First-principles data

Calculations on substitutional Y on the W site at the 1/2⟨111⟩ 71° mixed dislocation in cubic W (Im-3m, No. 229) (dislocation with b = 1/2⟨111⟩ lying along ⟨111⟩ in the (110) slip plane, defect–image distance 8.2 Å along the line) with GGA-PBEsol yield a nearest-neighbor distance of Y in the bulk of 2.79 Å and a q_Löwdin(Y), bulk of -0.44 e.